DFT results

WC gives MgHgZn2S4 (P3m1) (P3m1 order with 40% unlike pairs) (remark: doubtful: it includes the strain energy of another functional's geometry) a total energy with respect to the P3m1 configuration with 20% unlike-atom pairs of 0.838 meV per atom.

GFN1-xTB (tight binding) gives In2GaAlN4 (P3m1) (P3m1 order with 40% unlike pairs) a total energy with respect to the P3m1 configuration with 20% unlike-atom pairs of -2.199 meV per atom.

Stillinger-Weber (force field) predicts that Hg4S2SeTe (P3m1) (P3m1 order with 10% unlike pairs) has a total energy with respect to the P3m1 configuration with 20% unlike-atom pairs of 0.083 meV per atom.

PBE0 predicts that SSeSn (P3m1) (P3m1-type order, 10% pairs of dissimilar atoms) (remark: doubtful: it includes the strain energy of another functional's geometry) has a total energy with respect to the P3m1 configuration with 20% unlike-atom pairs of -0.138 meV per atom.

Stillinger-Weber (force field) predicts that S2SeTeZn4 (P3m1) (P3m1-type order, 10% pairs of dissimilar atoms) has a total energy with respect to the P3m1 configuration with 20% unlike-atom pairs of -0.009 meV per atom.

LDA gives W2S3Te (P-6m2) (P3m1 order with 15% unlike pairs) a total energy with respect to the P3m1 configuration with 20% unlike-atom pairs of 5.947 meV per atom.